{"compound": "CsIrS2", "space_group": "P63/mmc", "method": "SCAN", "formation energy from the elements [eV per atom]": -0.79}
{"compound": "Mg2Sc2Co", "space_group": "I4/mmm", "method": "DFT-LDA", "average volume per atom [Å3/atom]": 18.7}
{"compound": "Pb2SnCd2Se5", "space_group": "I4mm", "method": "DFT (PBEsol)", "average volume per atom [Å3/atom]": 25.7}
{"compound": "In3GaAsSb3", "space_group": "R3m", "system": "biaxially strained by +0.8% in the (10-10) plane", "method": "PET-OMat-S (machine-learned potential)", "strain energy [meV atom⁻¹]": 0.899, "average in-plane stress (σ_xx + σ_yy)/2 (tensile > 0) [GPa]": 0.559}
{"compound": "SmCoSn", "space_group": "P4/nmm", "method": "DFT (PBEsol)", "theoretical density [g/cm3]": 8.245, "mean nearest-neighbour (NN) spacing [Å]": 2.724, "lattice parameter along the a axis [Å]": 4.405, "cell parameter along the c axis [Å]": 6.807, "average distance from the Sn site to its 4 nearest neighbors [Å]": 2.565}
{"compound": "Ti3ZrC4", "space_group": "Cmmm", "method": "r2SCAN meta-GGA", "DOS near E_F (about ±0.2 eV) [states/eV per atom]": 0.132}
{"compound": "Ca4H6BrCl", "space_group": "C2/m", "system": "+3% [010] uniaxial strain", "method": "r2SCAN meta-GGA", "remark": "doubtful", "average electron effective mass [m_0]": 0.60}
{"compound": "TlGeTe3", "space_group": "P21/m", "method": "DFT (PBEsol)", "average distance from the Tl site to its 4 nearest neighbors [Å]": 2.995}
{"compound": "GeH3BCl5PSi", "space_group": "P21/m", "system": "at a pressure of 1 GPa", "method": "r2SCAN-L", "average electron effective mass [m_0]": 2.02}
{"compound": "Ta6PtAl", "space_group": "Pm-3", "system": "same cell size and shape as V6PtAl", "method": "r2SCAN meta-GGA", "DOS near E_F (about ±0.2 eV) [states/eV per atom]": 1.050, "G_VRH [GPa]": 173.0, "isotropic Young's modulus in the Voigt–Reuss–Hill (VRH) scheme [GPa]": 465.6, "elastic modulus C11 [GPa]": 856.6, "elastic modulus C12 [GPa]": 323.8, "elastic modulus C44 [GPa]": 128.7}
{"compound": "NS2", "space_group": "P-1", "system": "at a pressure of 4.5 GPa", "method": "rVV10", "calculated bandgap [eV]": 0.59}
{"compound": "TaTcIrAl", "space_group": "P-43m", "method": "optB88-vdW", "remark": "doubtful: it includes the strain energy of another functional's geometry", "energy difference ΔE with respect to the F-43m ordered configuration [meV atom⁻¹]": 25.67}